{"compound": "Fe2AlGaGe2", "space_group": "P4mm", "method": "LDA", "remark": "doubtful: it includes the strain energy of another functional's geometry", "FeAlGe–FeGaGe mixing energy (P4/nmm endmembers as reference) [meV atom⁻¹]": -0.150}